HSE06+D3(BJ) predicts that monoclinic Lu4S5O (space group C2) has a theoretical band gap of 3.4 eV.
GGA-PBE gives the (0001) surface plane of hexagonal IrMn3 (space group P6_3/mmc) (6.0 Å film) (remark: doubtful) a density of states within about 0.2 eV of the Fermi level of 1.690 states/eV per atom.
GGA-PBEsol gives a neutral tungsten antisite on the vanadium site (site 1 of 2) in orthorhombic V2WNbO8 (space group Cmm2) (24-atom cell) a mean outward shift of the defect site's first shell of neighbours of 0.015 Å and a largest shift of a host atom of 0.100 Å.
GGA-PBEsol gives the (010) surface plane of orthorhombic Zn2MgO3 (space group Imm2) (4.8 Å film) a surface energy of 1.1 J/m².
optB86b-vdW predicts that monoclinic SnPbCl6 (space group C2) has a theoretical band gap of 2.3 eV.
SCAN predicts that a neutral hydrogen interstitial in layered alpha-AlLiO2 (28-atom cell) (remark: doubtful) has a theoretical widest gap near the Fermi level of 2.745 eV.
HSE06@PBE predicts that the (10-10) surface of w-BN (space group P63mc) (8.9 Å film) has a theoretical band gap of 5.2 eV. In experiments on bulk BN (hexagonal, P63/mmc), the band gap is 6.0 eV.
PBE0@PBE predicts that monoclinic ordered WS1.5Se0.5 (space group P2/m) has a theoretical band gap of 2.1 eV.